Computed values

transition-state theory on rev-vdW-DF2//r2SCAN+rVV10 predicts that the reaction O-H* + LaCp3 → O-La(C5H5)2* + CpH (LaCp3 = tris(cyclopentadienyl)lanthanum) at a full inhibitor layer of aniline (bound by aniline + OH* → C6H6N* + H2O; 4.2 per nm²), less one molecule per cell, on a-HfO<sub>2</sub> (6.7 OH/nm²) (surface cell area 1.19 nm², p = 10 Pa) (remark: not checked against measurements; a surface atom is drawn up, over an unknown barrier; an unconfirmed saddle; one patch of a glass that a learned potential made; with estimated vibrations) has a log10 of the forward rate constant from the adsorbed state (s⁻¹) at 250 °C of -4.8.